| Formula | Case | Theory | Remark | Core-level Co 2p3/2 binding energy (from the Fermi level, calibrated to one measured line) [eV] |
|---|---|---|---|---|
| uncovered (0001) face of cobalt | surface Co atom (bonded to 9 Co, and to Cl of the adsorbate; level with the adsorbate-free surface's top heavy atom; one of 6 alike) beside reacted MoOCl4 (split into Cl2MoO (on Co) and 2 × Cl (on Co)), surface coverage 1.19 nm⁻² | PBEsol ΔSCF on r2SCAN+rVV10 geometries | its lab check passed, but had no case like this; its calibration, in a metal, may not carry over; other products may be lower; about the mean of a spin-split line | 778.15 |
| (111)-oriented CoSi2 with a bare surface ending in the atomic planes Si, Co, Si | surface Co atom (bonded to 7 Si, and to N of the adsorbate; 0.5 Å below the adsorbate-free surface's top heavy atom) beside intact adsorbed NH2, surface coverage 0.91 nm⁻² | PBEsol ΔSCF on r2SCAN+rVV10 geometries | its lab check passed, but had no case like this; its calibration, in a metal, may not carry over | 778.41 |